First-principles data

SrMg₃Ga₂ (Immm) by r2SCAN -> Bader partial charge averaged over Sr sites 1.27 e, Bader partial charge averaged over Mg sites 1.29 e, Bader partial charge averaged over Ga sites -2.57 e
La₄Sb₃Te (P2/c) by r2SCAN+rVV10 -> Bader partial charge averaged over La sites 1.58 e, Bader partial charge averaged over Sb sites -1.66 e, Bader partial charge averaged over Te sites -1.36 e
Y₂FeAl₃ (P6₃/mmc) by r2SCAN -> Bader partial charge averaged over Y sites 1.43 e, Bader partial charge averaged over Fe sites -1.21 e, Bader partial charge averaged over Al sites -0.55 e
In(SH)S (Pmn2₁) by r2SCAN -> Bader partial charge averaged over In sites 1.46 e, Bader partial charge averaged over H sites 0.12 e, Bader partial charge averaged over S sites -0.79 e